{"formula": "TiPt2Cu (110) surface", "sg": "P4/mmm", "case": "4.6 Å thick layer", "xc": "r²SCAN+SOC", "density of states within about 0.2 eV of the Fermi energy [states/eV per atom]": 0.388}
{"formula": "LaAg2Si2 (100) surface", "sg": "I4/mmm", "case": "6.4 Å thick layer", "xc": "LDA", "remark": "doubtful", "density of states within about 0.2 eV of the Fermi energy [states/eV per atom]": 0.520}
{"formula": "ZrMo4", "case": "(100) slab, ~7 Å slab cut parallel to {210} of the cubic parent structure, with Cr occupying the outermost Mo sites", "xc": "HSE12s+SOC", "remark": "doubtful", "density of states within about 0.2 eV of the Fermi energy [states/eV per atom]": 0.756}
{"formula": "YPd2Si (10-10) surface", "sg": "P63/mmc", "case": "11.0 Å thick layer", "xc": "AM05", "remark": "doubtful", "density of states within about 0.2 eV of the Fermi energy [states/eV per atom]": 0.550}